We ran RPBE//rev-vdW-DF2 on the dissociation of adsorbed Zn(C2H5) into adsorbed Zn and C2H5 on the Ru(0001) surface (remark: this method puts whole depositions too far uphill) and found that its reaction energy with each species adsorbed separately is 0.16 eV.